Computed values

DFT-PBEsol gives the (100) surface of Ti3Au4Al (I4/mmm) (11.0 Å film) a theoretical energy band gap of 0.00 eV.
DFT (LDA) gives a Ti4GaGeN2(11-20) slab (P-6m2) (film thickness 7.5 Å) (remark: doubtful: it includes the strain energy of another functional's geometry) a surface energy per unit area of 2.41 J/m^2.
DFT-PBEsol predicts that CaPdAs2 (Cmcm) has a theoretical energy band gap of 0.00 eV.
DFT (r2SCAN) predicts that a Ge2C(110) slab (I4_1/amd) (film thickness 7.4 Å) has an electron work function of 5.20 eV.
DFT (r2SCAN) predicts that Gd replacing Sr (Gd_Sr) in SrCuO2 (Cmcm) (substitution level 1/8) (remark: doubtful: it includes the strain energy of another functional's geometry) has a ΔE_sub of -1.66 eV.
v2-sregTM gives As substituting for Se (next to 3 Al) in a sheet of InAlSe3 (8.33% As) (remark: doubtful: the moment doesn't fit the electron count, so bands are partly filled on this k-mesh) a net μ_spin per cell of 0.778 μ_B and a largest local magnetic moment (spin contribution) of 0.096 μ_B.
r2SCAN+SOC gives a neutral N self-interstitial (N_i) in CaLaN4 (C2) (calculated in a cell of 24 atoms) an electronic density of states near the Fermi level (within about 0.4 eV) of 0.435 states/eV per atom.
PET-OMat-S+D3(BJ) (machine-learned potential) predicts that a GaAl4N5(100) slab (I-4) (film thickness 3.5 Å) has a surface energy per unit area of 3.70 J/m^2.